First-principles data

HoBi (holmium bismuthide) (Fm-3m, cubic) by PBEsol, quasi-harmonic to first order → average linear thermal expansion coefficient from 300 to 1000 K calculated with PBEsol 11.2 ppm/K, average linear thermal expansion coefficient at 300 K (PBEsol) 11.1 ppm/K, mode-averaged Grüneisen parameter at 300 K calculated with the PBEsol functional 1.46, (∂P/∂T)_V at 300 K from PBEsol 2.01 MPa/K; vs measured: linear thermal expansion coefficient = 10.5 10⁻⁶/K (300 K)